DFT results

According to HSE06+D3(BJ), a neutral Ta vacancy in TaPt₂S₃Se₃ (P3m1) (36-atom cell) has a density of states within about 0.4 eV of the Fermi energy of 0.188 states/eV per atom. At the PBEsol level, a neutral Ti vacancy (next to 8 Ge and 4 Ti) in ordered Hf₀.₂₅Ti₀.₇₅Ge (Pmmm) (32-atom cell) shows a density of states within about 0.4 eV of the Fermi energy of 0.650 states/eV per atom. According to mBEEF, Mg substituting for In (next to 12 In) in YIn7 (Fm-3m) (1 in 28) has a density of states within about 0.4 eV of the Fermi energy of 0.462 states/eV per atom. According to optB88-vdW, CaCo2SiGe (I4mm) has a density of states within about 0.4 eV of the Fermi energy of 0.524 states/eV per atom.